Calculated properties

compound  method  remark  ΔE_ex (exchange with a surface atom) [eV]
isolated Ru adatom on Cu(111) with 25% Ir in the top layer  r2SCAN+rVV10  the added element's arrangement is assumed  -1.067
single W adatom on W(110) with 25% of the surface-layer atoms replaced by Ni  r2SCAN+rVV10  the added element's arrangement is assumed  -1.477
isolated W adatom on Ta(110) with 25% Al in the top layer  r2SCAN+rVV10  the added element's arrangement is assumed  -1.413